[PBE0-D3(BJ)//ωB97X-D3(BJ)] gas-phase dissociative ionization e⁻ + LaCl2(OiPr) → LaCl(OiPr) + Cl⁺ + 2 e⁻ (remark: not checked against measurements): thermochemical threshold energy at 0 K = 18.17 eV
[ωB97M-V//ωB97X-D3(BJ)] the gas-phase dissociative ionization e⁻ + Ir(thd)(CO) → Ir(thd) + CO⁺ + 2 e⁻, thd: 2,2,6,6-tetramethyl-3,5-heptanedionato (remark: not checked against measurements): thermochemical threshold energy at 0 K = 17.13 eV
[CCSD(T)//ωB97X-D3(BJ)] gas-phase dissociative ionization e⁻ + B(tBu)Cl2 → BCl2⁺ + tBu + 2 e⁻ (remark: not checked against measurements): thermochemical threshold energy at 0 K = 11.52 eV
[CCSD(T)//ωB97X-D3(BJ)] gas-phase dissociative electron attachment e⁻ + SiH2(OiPr) → SiH(OiPr) + H⁻ (remark: not checked against measurements): thermochemical threshold energy at 0 K = 1.55 eV
[PBE0-D3(BJ)//ωB97X-D3(BJ)] capture of a free electron by vapor-phase Hf(NCO)3 with dissociation to Hf(NCO)2⁻ + NCO (remark: not checked against measurements): thermochemical threshold energy at 0 K = 4.14 eV
[r2SCAN-D4//ωB97X-D3(BJ)] gas-phase dissociative electron attachment e⁻ + HfCp(OMe) → HfCp⁻ + OCH3 (remark: not checked against measurements): thermochemical threshold energy at 0 K = 4.62 eV
[B2GP-PLYP-D3(BJ)//ωB97X-D3(BJ)] gas-phase negative ion formation via e⁻ + BCl2(O2CH) → BCl(O2CH) + Cl⁻ (remark: not checked against measurements): thermochemical threshold energy at 0 K = 0.87 eV
[CCSD(T)//ωB97X-D3(BJ)] gas-phase DEA reaction AlCl2(NH2) + e⁻ → AlCl(NH2)⁻ + Cl (remark: not checked against measurements): thermochemical threshold energy at 0 K = 3.37 eV